{"compound": "amorphous In₂O₃", "system": "In atom (bonded to 6 O; 3.86 Å from the defect) at interstitial H (charge -1; as H on metal; nearest metals In at 1.7 Å, In at 3.1 Å, In at 3.1 Å, In at 3.2 Å and In at 3.5 Å)", "method": "HSE06 on r2SCAN geometries", "remark": "such values missed their lab check, which had only other elements; a learned potential made the glass; usually not the lowest form at this charge; includes a lasting rearrangement of the glass", "quadrupole coupling constant C_Q of ¹¹⁵In [MHz]": -153}